With optB88-vdW//rev-vdW-DF2, we obtain for the reaction Hf(N(CH3)2)2* → Hf(N(CH3)2)* + N(CH3)2* on Si-terminated HfSi(210) (axes b < c < a) (remark: the same calculation in rev-vdW-DF2 missed its lab check; the saddle has no imaginary mode on a rigid slab) an activation energy from the adsorbed reactant of 1.43 eV.

With optB88-vdW//rev-vdW-DF2, we obtain for the dissociation step *WO(C$_2$H$_4$)Cl$_3$ → *WOCl$_3$ + *C$_2$H$_4$ on the (110) facet of W (remark: the same calculation in rev-vdW-DF2 missed its lab check; a bond is so stretched that an adsorbate may be little more than its pieces; the barrier may be far too high, as the path may not begin at the reactant's lowest pose; only an estimate, as no saddle converged) an activation energy from the adsorbed reactant of 0.99 eV.

With r2SCAN+rVV10//rev-vdW-DF2, we obtain for the reaction Al(Me-amd)I2* → AlI2* + Me-amd* on Al-terminated θ-CuAl2(001) (Me-amd: N,N'-dimethylacetamidinate) (remark: the same calculation in rev-vdW-DF2 missed its lab check; only an estimate, as no saddle converged) an activation energy from the adsorbed reactant of 0.72 eV and a transition-state energy referenced to the vapour-phase reactant of -1.60 eV.

With rev-vdW-DF2, we obtain for CNH(ads) → NH(ads) + C(ads) on Ru(10$\bar{1}$1) (remark: this method missed its lab check) an activation energy from the adsorbed reactant of 0.84 eV.

With rev-vdW-DF2, we obtain for O loss from MoOI$_4$* to give MoI$_4$* and O* on the Si-terminated (10$\bar{1}$1) facet of hexagonal-phase MoSi$_2$ (remark: this method missed its lab check; the saddle has no imaginary mode on a rigid slab; further bonds break past the saddle) an activation energy from the adsorbed reactant of 0.28 eV and a transition-state energy referenced to the vapour-phase reactant of -3.71 eV.

Calculations on the reaction CO2* → CO* + O* on Mo(110) precovered with 5.3 C per nm² (1.12 nm² cell) with r2SCAN+rVV10//rev-vdW-DF2 (remark: the same calculation in rev-vdW-DF2 missed its lab check on clean surfaces' barriers; the surface itself rearranges; the layer has a lower arrangement that the search missed) yield an activation energy from the adsorbed reactant of 0.62 eV.

With r2SCAN+rVV10//rev-vdW-DF2, we obtain for the elementary step Mo(PF$_3$)$_4$* + * → Mo(PF$_3$)$_3$* + PF$_3$* on Si-terminated Mo$_3$Si(110) (remark: the same calculation in rev-vdW-DF2 missed its lab check) an activation energy from the adsorbed reactant of 1.13 eV.

Calculations on the reaction Sc(CH3NC(CH3)NCH2)(Me-amd)2* → Sc(Me-amd)2* + CH3NC(CH3)NCH2* on Sc/Si-terminated ScSi(010) (axes c < a < b) (Me-amd: N,N'-dimethylacetamidinate) with r2SCAN+rVV10//rev-vdW-DF2 (remark: the same calculation in rev-vdW-DF2 missed its lab check; the program warned about an electronic state) yield an activation energy from the adsorbed reactant of 0.84 eV.

Calculations on CHCHCHC(ads) → C$_2$H$_2$(ads) + CHC(ads) on mixed-terminated (Al/Rh) RhAl(110) with RPBE//rev-vdW-DF2 (remark: a much lower path may exist) yield an activation energy from the adsorbed reactant of 1.56 eV.

With rev-vdW-DF2, we obtain for the elementary step CH$_3$NCH$_2$* → CH$_3$NCH* + H* on the Ni-terminated (100) surface of δ-Ni$_2$Si (axes b < a < c) (remark: this method missed its lab check) an activation energy from the adsorbed reactant of 0.39 eV and a transition-state energy referenced to the vapour-phase reactant of -1.10 eV.

Calculations on the reaction Ir(EtCp)(cod)* → Ir(EtCp)* + cod* on Ir(111) precovered with 5.0 O per nm² (1.61 nm² cell, cod: 1,5-cyclooctadiene) with RPBE//rev-vdW-DF2 (remark: the barrier may be too high, as the path starts above the reactants' lowest state; DFT didn't follow the whole path) yield an activation energy from the adsorbed reactant of 2.61 eV.

With optB88-vdW//rev-vdW-DF2, we obtain for the reaction BH2N(C(CH3)(NCH3))(CH3)* → BHN(C(CH3)(NCH3))(CH3)* + H* on Co(0001) (remark: the same calculation in rev-vdW-DF2 missed its lab check) an activation energy from the adsorbed reactant of 0.38 eV and a transition-state energy referenced to the vapour-phase reactant of -1.95 eV.

With optB88-vdW//rev-vdW-DF2, we obtain for the loss of one H atom from adsorbed Hf(NH$_3$)Cl$_2$ to the Hf/N-terminated HfN(100) surface, leaving Hf(NH$_2$)Cl$_2$* and H* (remark: the same calculation in rev-vdW-DF2 missed its lab check; the program warned about an electronic state; the barrier may be too low, as DFT didn't follow the whole path) an activation energy from the adsorbed reactant of 0.64 eV.

With r2SCAN+rVV10//rev-vdW-DF2, we obtain for H loss from adsorbed NH$_2$NH to give NH$_2$N* and H* on β-Mo$_2$N(001) with Mo/N termination (remark: the same calculation in rev-vdW-DF2 missed its lab check) an activation energy from the adsorbed reactant of 1.36 eV.

Calculations on the reaction (MeCp)* → cyclo[C(CH2)CHCHCHCH]* + H* on Al/Sc-terminated Al3Sc(111) with RPBE//rev-vdW-DF2 yield an activation energy from the adsorbed reactant of 1.45 eV.

Calculations on the reaction cyclo[CH2CH2CHCHCH]* → CpH* + H* on Al/Ir-terminated IrAl(110) with optB88-vdW//rev-vdW-DF2 (remark: the same calculation in rev-vdW-DF2 missed its lab check) yield an activation energy from the adsorbed reactant of 0.65 eV.

With r2SCAN+rVV10//rev-vdW-DF2, we obtain for the loss of one Br atom from adsorbed Ti(NH)Br$_3$ to the N/Ti-terminated TiN(100) surface, leaving Ti(NH)Br$_2$* and Br* (remark: the same calculation in rev-vdW-DF2 missed its lab check) an activation energy from the adsorbed reactant of 0.70 eV.

Calculations on the reaction CH3CH(CH3)NCCHN* → CH3C(CH3)NCCHN* + H* on Co/Si-terminated CoSi(100) with rev-vdW-DF2 (remark: this method missed its lab check) yield an activation energy from the adsorbed reactant of 1.00 eV.

Calculations on the reaction CH2N* → CH2* + N* on Al/Ni-terminated NiAl(110) with optB88-vdW//rev-vdW-DF2 (remark: the same calculation in rev-vdW-DF2 missed its lab check) yield an activation energy from the adsorbed reactant of 1.84 eV.

With optB88-vdW//rev-vdW-DF2, we obtain for the decomposition of adsorbed cyclic CH(SiI)CHCHCHCH to adsorbed cyclopentadienyl and adsorbed SiI on the silicon-terminated (011) surface of PtSi (axes ordered b < a < c) (remark: the same calculation in rev-vdW-DF2 missed its lab check) an activation energy from the adsorbed reactant of 0.67 eV.

With rev-vdW-DF2, we obtain for the ring-opening step cyclo[CCHCHCHCH]* -> CHCHCHCHC* on the Ni(111) surface (remark: this method missed its lab check) an activation energy from the adsorbed reactant of 0.58 eV.

With optB88-vdW//rev-vdW-DF2, we obtain for the surface reaction CH$_3$Cl* → CH$_3$* + Cl* on the Al-terminated γ-TiAl(110) surface (remark: the same calculation in rev-vdW-DF2 missed its lab check; the program warned about an electronic state) an activation energy from the adsorbed reactant of 0.74 eV and a transition-state energy referenced to the vapour-phase reactant of 0.38 eV.

Calculations on the breakup of surface-bound Si$_3$H$_8$ into surface-bound SiH$_3$SiHSiH$_3$ and H fragments on (021)-oriented, Si-terminated C49 TiSi$_2$ (crystal axes chosen so that a < c < b) with rev-vdW-DF2 (remark: this method missed its lab check; an adsorbate has partly split; further bonds break past the saddle) yield an activation energy from the adsorbed reactant of 0.01 eV.

With RPBE//rev-vdW-DF2, we obtain for CHNH* → CH* + NH* on Ru/Si-terminated RuSi(110) with the CsCl structure an activation energy from the adsorbed reactant of 1.48 eV.